First-principles data

r2SCAN+rVV10 gives CdIn2SnP4 (I-42m) a bulk modulus B0 of 69 GPa. r2SCAN predicts that the (110) facet of monoclinic LaVO₄ (lanthanum vanadium oxide) (No. 14) has an IP of 7.35 eV. r2SCAN predicts that rhombohedral Zn₉Ge₈Ta₂O₃₀ (No. 146) has a volume of 10.1 Å3/atom. r2SCAN predicts that orthorhombic Cu₂GeTe₂S (No. 44) has a volume of 23.8 Å3/atom. r2SCAN gives RbZr4O2N3 (R-3m) a ΔEf of -2.22 eV per atom. r2SCAN gives rhombohedral CaNd₂Pt₂ intermetallic (No. 148) a ΔEf of -1.02 eV per atom. r2SCAN+U gives rhombohedral Ni₁₀Ge₃O₁₆ (No. 166) a volume of 9.8 Å3/atom. r2SCAN predicts that Ba2AuAs (Fm-3m) has a ΔEf of -1.14 eV per atom.